* one excess H2O in molecular or dissociated (2 OH) form in a-InGaZnO₄ generated by melt quenching at 3 K/ps, charge 0, as two hydroxyls, with O bonded to Zn at 2.17 Å, In at 2.21 Å, Ga at 2.31 Å, and O bonded to Ga at 1.99 Å, In at 2.15 Å: DFT (r2SCAN) (remark: a learned potential made the glass) ω_max of the defect (harmonic, host fixed) 3532 1/cm, mean QTAIM charge of those O atoms -1.27 e